With PBE, we obtain for wolfram [No. 229] a density of states within about 0.4 eV of the Fermi level of 0.460 states/eV per atom.

With PBEsol, we obtain for face-centered cubic palladium (remark: doubtful) a density of states within about 0.4 eV of the Fermi level of 1.620 states/eV per atom.

With PBEsol, we obtain for Ti4CN3 [No. 221] a density of states within about 0.4 eV of the Fermi level of 0.352 states/eV per atom, a shear modulus (Hill average) of 219.2 GPa, a Young's modulus (Hill average) of 526.2 GPa, a highest zone-centre vibration of the computed cell of 625.3 cm⁻¹, an energy of mixing from TiC and TiN in the Fm-3m structure of -27.82 meV/atom and a Poisson's ratio (Hill average) of 0.200.

With PBE, we obtain for HfMg2B6 [No. 166] a density of states within about 0.4 eV of the Fermi level of 0.231 states/eV per atom and an energy of mixing from MgB2 and HfB2 in the P6/mmm structure of 64.88 meV/atom.

With LDA (VWN), we obtain for L10 PdAu (remark: doubtful) a density of states within about 0.4 eV of the Fermi level of 0.966 states/eV per atom.

Calculations on D022 tantalum trialuminide with LDA yield a density of states within about 0.4 eV of the Fermi level of 0.190 states/eV per atom.

With PBEsol, we obtain for Zr2CN [No. 123] a density of states within about 0.4 eV of the Fermi level of 0.255 states/eV per atom, a shear modulus (Hill average) of 180.1 GPa, a Young's modulus (Hill average) of 436.9 GPa, a highest zone-centre vibration of the computed cell of 531.0 cm⁻¹, an energy of mixing from ZrC and ZrN in the Fm-3m structure of -44.63 meV/atom and a Poisson's ratio (Hill average) of 0.213.

Calculations on SrLa [No. 123] with LDA yield a density of states within about 0.4 eV of the Fermi level of 1.655 states/eV per atom.

Calculations on rhombohedral elemental bismuth with PBE (remark: doubtful) yield a density of states within about 0.4 eV of the Fermi level of 0.185 states/eV per atom.

With PBE, we obtain for CrMo3 [No. 225] a density of states within about 0.4 eV of the Fermi level of 0.683 states/eV per atom.

Calculations on TiNbC2 [P4/nmm] (2 + 2 superlattice) with PBE+SOC yield a density of states within about 0.4 eV of the Fermi level of 0.297 states/eV per atom.

Calculations on YLu2B6 [No. 166] with PBEsol yield a density of states within about 0.4 eV of the Fermi level of 0.295 states/eV per atom, a shear modulus (Hill average) of 174.7 GPa, a Young's modulus (Hill average) of 397.2 GPa, an energy of mixing from YB2 and LuB2 in the P6/mmm structure of 7.466 meV/atom, a Poisson's ratio (Hill average) of 0.137 and a longitudinal speed of sound in a polycrystal of 7.083 km/s.

Calculations on hcp Li [P63/mmc] with revPBE yield a density of states within about 0.4 eV of the Fermi level of 0.468 states/eV per atom.

With PBEsol, we obtain for CdPb3 [Pm-3m] (remark: doubtful) a density of states within about 0.4 eV of the Fermi level of 0.500 states/eV per atom and an energy of mixing from Pb and Cd in the Fm-3m structure of 45.47 meV/atom.

With LDA, we obtain for CoIr2Al3 [No. 164] (remark: doubtful) a density of states within about 0.4 eV of the Fermi level of 0.330 states/eV per atom.

With PBE, we obtain for A15 niobium stannide (remark: doubtful) a density of states within about 0.4 eV of the Fermi level of 1.091 states/eV per atom.

Calculations on Ni2RuAl3 [No. 164] with PBEsol yield a density of states within about 0.4 eV of the Fermi level of 0.500 states/eV per atom, a highest zone-centre vibration of the computed cell of 370.5 cm⁻¹ and an energy of mixing from RuAl and NiAl in the Pm-3m structure of 3.001 meV/atom.

With WC, we obtain for L10 CuPd [No. 123] (remark: doubtful) a density of states within about 0.4 eV of the Fermi level of 0.648 states/eV per atom.

Calculations on epsilon-TiH2 [I4/mmm] with WC yield a density of states within about 0.4 eV of the Fermi level of 0.390 states/eV per atom.

Calculations on TaV3 [No. 225] with PBE yield a density of states within about 0.4 eV of the Fermi level of 1.565 states/eV per atom.

Calculations on AlB2-type NbB2 [P6/mmm] with RPBE yield a density of states within about 0.4 eV of the Fermi level of 0.325 states/eV per atom.

With PBE, we obtain for HfScN2 [P4/mmm] (1 + 1 superlattice) a density of states within about 0.4 eV of the Fermi level of 0.213 states/eV per atom.

With PBE, we obtain for Ru3Ir [No. 221] a density of states within about 0.4 eV of the Fermi level of 1.033 states/eV per atom and an energy of mixing from Ir and Ru in the Fm-3m structure of -66.41 meV/atom.

Calculations on LiAg [No. 123] with PBE yield a density of states within about 0.4 eV of the Fermi level of 0.275 states/eV per atom.